Compound  System  Functional  Remark  Minimum F-Ir distance [Å]  Mean Bader charge on solute F [e]  Average volume of Voronoi cells centered on F solute atoms [Å³]
F solute at the 52.2° asymmetric (3 -4 0)/(2 -11 10) boundary, Σ75, in FCC Ir  lowest-lying configuration found, 3.61 solute atoms nm⁻²  r²SCAN  the solute changed the boundary's structure  2.01  -0.64  14.9